Simulation summary

Within HISS + one-dimensional multiphonon theory with HSE06 coupling, a nearest-neighbor S<sub>N</sub>–V<sub>Ga</sub> pair in GaN (gallium nitride) (net magnetization 3 μB (q = +1), 2 μB (q = 0), metastable geometry for q = 0) (remark: the spin is unsure; such values missed their lab check badly, and real capture can be far faster) is found to have a direct multiphonon hole capture cross-section at 300 K, charge state 0 of 6.6e-18 cm². The point defect Sc<sub>Zr</sub> in monoclinic ZrO<sub>2</sub> (net magnetization 2 μB (q = +1), 1 μB (q = 0), metastable geometry for q = 0) was studied in DD-r²SCAN + one-dimensional multiphonon theory with HSE06 coupling (remark: the same atoms are lower as another defect; the carrier changes its orbital on the way; the host also self-traps holes; from an extrapolated curve; such values missed their lab check badly, and real capture can be far faster), where its direct multiphonon hole capture cross-section at 300 K, charge state 0 equals 6.3e-15 cm². Within HISS + one-dimensional multiphonon theory with HSE06 coupling, the point defect C<sub>i</sub> in Si (total magnetic moment 1 μB for q = +1 and 0 μB for q = 0) (remark: other routes probably dominate; such values missed their lab check badly, and real capture can be far faster) is found to have a direct MPE electron capture cross section at 300 K (initial charge +1) of 1.5e-22 cm² and a direct multiphonon hole capture cross-section at 300 K, charge state 0 of 2.3e-17 cm². The point defect V<sub>Sr</sub> in tetragonal SrTiO<sub>3</sub> (total magnetic moment 1 μB for q = -1 and 0 μB for q = -2) was studied in DD-r²SCAN + one-dimensional multiphonon theory with HSE06 coupling (remark: one charge is never the lowest (negative U); depends on the cell's size; may include a distortion of the host itself; such values missed their lab check badly, and real capture can be far faster), where its direct MPE electron capture cross section at 300 K (initial charge -1) equals 2.6e-23 cm². A nearest-neighbor S<sub>O</sub>–V<sub>Ga</sub> pair in monoclinic Ga<sub>2</sub>O<sub>3</sub> (mean bond lengths 1.84 Å to the 4 O neighbours of the Ga site and 1.87 Å to the 3 Ga neighbours of the O site, net magnetization 0 μB at charge +1 and 1 μB at charge 0) was studied in r²SCAN + one-dimensional multiphonon theory with HSE06 coupling (remark: one charge is never the lowest (negative U); the same atoms are lower as another defect; it has rearranged away from the named sites; the host also self-traps holes; such values missed their lab check badly, and real capture can be far faster), where its direct multiphonon hole capture cross-section at 300 K, charge state 0 equals 8.2e-17 cm². Within HSE06 + one-dimensional multiphonon theory, a nearest-neighbor Ge<sub>Al</sub>–V<sub>O</sub> pair in sapphire (Al<sub>2</sub>O<sub>3</sub>) (total magnetic moment 1 μB for q = +2 and 0 μB for q = +1) (remark: one charge is never the lowest (negative U); depends on where the coupling is taken; such values missed their lab check badly, and real capture can be far faster) is found to have a direct multiphonon hole capture cross-section at 300 K, charge state +1 of 9.3e-19 cm², a direct multiphonon hole capture cross-section at 150 K, charge state +1 of 1.1e-19 cm², a direct multiphonon hole capture cross-section at 450 K, charge state +1 of 2.5e-18 cm², a direct multiphonon rate coefficient for hole capture at T = 300 K into the defect with initial charge q = +1 of 7.4e-12 cm³/s and a local Arrhenius activation energy of the cross-section for capturing a hole at charge +1, near 300 K of 0.07 eV. The point defect Sc<sub>Hf</sub> in o-HfO<sub>2</sub> [Pca2<sub>1</sub>, orthorhombic] (total magnetic moment 1 μB for q = 0 and 0 μB for q = -1) was studied in r²SCAN + one-dimensional multiphonon theory with HSE06 coupling (remark: the same atoms are lower as another defect; from an extrapolated curve; such values missed their lab check badly, and real capture can be far faster), where its direct multiphonon hole capture cross-section at 300 K, charge state -1 equals 7.1e-16 cm². The point defect Fe<sub>Y</sub> in cubic Y<sub>2</sub>O<sub>3</sub> [Ia-3, cubic] (Y sublattice position coordinated by 6 O atoms, mean separation 2.28 Å, total spin magnetization 4 μB (charge state +1), 5 μB (charge state 0)) was studied in r²SCAN + one-dimensional multiphonon theory with HSE06 coupling (remark: the host also self-traps holes; from an extrapolated curve; such values missed their lab check badly, and real capture can be far faster), where its direct multiphonon hole capture cross-section at 300 K, charge state 0 equals 8.1e-16 cm².